PBE run on rhombohedral CoNi₂Al (space group R3̄m), cell parameters taken from CoCu₂Al finished: electronic DOS in a window of about ±0.2 eV centered on the Fermi energy = 1.055 states/eV per atom, average vF = 2.774 10⁵ m/s, spin polarization P close to the Fermi level = -53.60 %, maximum spin magnetic moment on a single atom = 1.845 μ_B
PBEsol run on monoclinic PtNi₃Ge₂Si₂ (space group Pm) finished: electronic DOS in a window of about ±0.2 eV centered on the Fermi energy = 0.296 states/eV per atom
PBE run on Rb2CdHfSe4 (space group P-6m2), +0.75% biaxial strain in the (0001) plane (remark: doubtful) finished: electronic DOS in a window of about ±0.2 eV centered on the Fermi energy = 0.559 states/eV per atom
LDA run on orthorhombic Ag₄AuCuSn₂ (space group Amm2), cell parameters taken from Ni₄AuCuSn₂ (remark: doubtful: it relaxed to a cell whose proportions differ from the given one's by over 8%) finished: electronic DOS in a window of about ±0.2 eV centered on the Fermi energy = 0.207 states/eV per atom
PBE run on infinite-layer CaCoO₂ (space group P4/mmm) finished: electronic DOS in a window of about ±0.2 eV centered on the Fermi energy = 0.768 states/eV per atom, average vF = 2.694 10⁵ m/s, spin polarization P close to the Fermi level = -74.56 %, maximum spin magnetic moment on a single atom = 1.717 μ_B
PBEsol run on trigonal Fe₅Ni (space group P3̄m1) finished: electronic DOS in a window of about ±0.2 eV centered on the Fermi energy = 1.121 states/eV per atom, spin polarization P close to the Fermi level = -51.95 %, maximum spin magnetic moment on a single atom = 2.530 μ_B
r2SCAN run on HfMoPt8 (space group P-1), +2.4% uniaxial strain along [001] finished: electronic DOS in a window of about ±0.2 eV centered on the Fermi energy = 0.973 states/eV per atom
PBEsol run on bcc Fe, [001] axis strained by -3.6%, remaining dimensions unchanged finished: electronic DOS in a window of about ±0.2 eV centered on the Fermi energy = 0.947 states/eV per atom, average vF = 4.264 10⁵ m/s, spin polarization P close to the Fermi level = 40.65 %, maximum spin magnetic moment on a single atom = 2.029 μ_B, E_strain = 15.89 meV per atom, uniaxial stress σ (positive in tension) = -13.17 GPa; vs observed: unstrained Fe (Im-3m): ordered moment = 2.2 μB (for Fe, polarized neutron diffraction)
r2SCAN run on orthorhombic NbMoN₂ (space group Imm2) finished: electronic DOS in a window of about ±0.2 eV centered on the Fermi energy = 0.362 states/eV per atom
PBE run on orthorhombic GaAlNP (space group Pmm2), +1% (010) biaxial strain (remark: doubtful) finished: electronic DOS in a window of about ±0.2 eV centered on the Fermi energy = 0.035 states/eV per atom
r2SCAN run on face-centered cubic Pb finished: electronic DOS in a window of about ±0.2 eV centered on the Fermi energy = 0.487 states/eV per atom, average vF = 14.54 10⁵ m/s
LDA run on rhombohedral GeSiCSn (space group R3m) finished: electronic DOS in a window of about ±0.2 eV centered on the Fermi energy = 0.375 states/eV per atom, average vF = 8.095 10⁵ m/s